compound	symmetry	system	functional	remark	result	experiment
Au (gold)	Im-3m	substitutional Ca atom, substitution level 1/32	PET-MAD-S 1.6 (machine-learned potential)	-	ΔE_sub -2.43 eV	-
Sr2ZnHg2Al	P-6m2	-	DFT-r2SCAN	doubtful: the cell and its end members may not have kept one structure	mixing energy relative to Sr2Zn3Al and Sr2Hg3Al in the P-6m2 structure -25.39 meV per atom	-
Au2In2Bi(100)	Cmc2_1	6.4 Å thick film	PBEsol+D3(BJ)	doubtful	electronic DOS in a window of about ±0.2 eV centered on the Fermi energy 0.300 states/eV per atom	-
Al5PSb4	R3m	Pb-for-Al substitution (site 1 of 5), substitution level 1/20	DFT-HSE06	doubtful	M_tot per cell 0.500 μ_B; largest atomic spin magnetic moment 0.074 μ_B	-
Zr2AuGe2	P4/mbm	Sc-for-Zr substitution, substitution level 1/12	DFT-r2SCAN	-	ΔE_sub -0.48 eV	-
TaFeTe2	P3m1	two-dimensional (2D) nanosheet, 3-layer slab	TASK	-	electronic DOS in a window of about ±0.2 eV centered on the Fermi energy 0.253 states/eV per atom; DOS spin polarization near EF -99.77 %; largest atomic spin magnetic moment 2.014 μ_B	-
CoCrP2	P2_1/m	Fe-for-Co substitution, 12.5% Fe substitution	DFT-r2SCAN	-	a-axis length 5.171 Å; lattice constant b 3.102 Å; lattice constant c 5.796 Å; average nearest-neighbor distance at the 6-coordinate dopant site 2.288 Å; relative change in volume per atom -0.076 %	-
Nb3ReSe8	-	Bi-for-Nb substitution (site 3 of 3) in a sheet, substitution level 1/9	DFT-PBEsol	-	work function φ 5.36 eV	-
NbVI6	P-31m	-	HSE06+D3(BJ)	-	theoretical largest gap near EF 0.860 eV; theoretical E_LUMO − E_HOMO 0.860 eV; largest atomic spin magnetic moment 2.660 μ_B	-
Ti4RhCo	P4/mmm	-	DFT-HSE06	-	magnetization M 0.10 μB/atom	-
Na2CdSTe	P3m1	-	r²SCAN+SOC	-	CBM effective mass 0.16 m_e	-
V (vanadium)	Pm-3n	(001) surface, 8.9 Å thick film	DFT (LDA)	-	work function φ 4.50 eV	V (bcc, Im-3m): work function = 4.3 eV (photoelectric emission)
Au2Cu2SnBi(100)	I4mm	4.2 Å thick film	MACE-MPA-0 (machine-learned potential)	-	specific surface energy 0.57 J/m^2	-
MnFePdNi	P3m1	(11-20) surface, 6.4 Å film	DFT-r2SCAN	doubtful	specific surface energy 1.84 J/m^2	-
Y3Al(111)	Pm-3m	5.4 Å thick film	DFT-PBEsol	doubtful	electronic DOS in a window of about ±0.2 eV centered on the Fermi energy 1.836 states/eV per atom	-
Zn3V2O8	Cmce	Ti substituting for V, 1 in 4	DFT-PBEsol	doubtful	M_tot per cell 0.421 μ_B; largest atomic spin magnetic moment 0.044 μ_B	-